Computed values

Crystal & Space group & System & Method & Remark & Result \\
\hline
C19H15NO6S4 & P-1 & at 0.5 GPa & MACE-MPA-0+D3(BJ) (machine-learned potential) & without LO-TO splitting & top zone-centre optical mode 3143 1/cm \\
BaCuBiS$_{3}$ & P2$_{1}$/m & under uniaxial strain of -0.75% in the [010] direction & GW (G0W0@r²SCAN) & - & calculated smallest direct gap 1.558 eV \\
Cs$_{3}$PbSb$_{3}$ & Cm & - & r2SCAN & - & length of lattice vector a 19.29 angstrom; b lattice parameter 4.479 angstrom; c 7.554 angstrom; ρ$_{calc}$ 4.977 g/cm^3; mean nearest-neighbour distance 3.360 angstrom; cell angle beta (conventional cell) 96.84 degrees \\
Ba$_{4}$Sr$_{3}$MgSn$_{4}$ & Pm & - & GW (G0W0@r²SCAN) & - & calculated E$_{gap}$ 0.50 eV \\
HfScRu & Pmmm & - & PBEsol & - & calculated E$_{gap}$ 0.00 eV \\
W$_{2}$Zr$_{3}$N$_{5}$ & P-6m2 & fixed W$_{2}$Mo$_{3}$N$_{5}$ cell & TM & - & density of electronic states g(E) within roughly 0.2 eV on either side of the Fermi level 0.219 states/eV per atom \\
CsAlS$_{2}$ & C2/c & - & RS-DDH & - & calculated E$_{gap}$ 5.48 eV \\
Cu2GaAlS4 & P1 & - & PBEsol+D3(BJ)+U & doubtful: it includes the strain energy of another functional's geometry & relative energy vs. I-42m ordering 42.78 meV per atom \\
CH$_{4}$N$_{2}$O & Pnma & - & PBE0 & - & calculated smallest direct gap 7.642 eV \\
RbAs$_{4}$N$_{3}$O$_{6}$ & P6/mmm & fixed KAs$_{4}$N$_{3}$O$_{6}$ cell & DD-r²SCANH & - & calculated smallest direct gap 5.638 eV; median energy of optical transitions 10.09 eV \\
C10H12O8 & P-1 & - & r²SCAN50 & - & calculated E$_{gap}$ 7.79 eV \\
CdZnSnO4 & Pmma & - & PBEsol & - & compression modulus 146 GPa \\
phi-AgIn2 & I4/mcm & - & HSE12s & - & density of electronic states g(E) within roughly 0.2 eV on either side of the Fermi level 0.330 states/eV per atom \\
U2Pt2Sn & P4/mbm & +1.5% shear strain between [100] and [001] & PBEsol & - & magnetization M 0.73 μ_B/atom \\
PbCrS$_{2}$ & P4/nmm & - & HSE06 & - & highest spin magnetic moment among all atomic sites 3.548 μ_B \\
Y$_{2}$PbC & P6$_{3}$/mmc & - & r²SCAN+SOC & - & heat of formation -0.72 eV per atom \\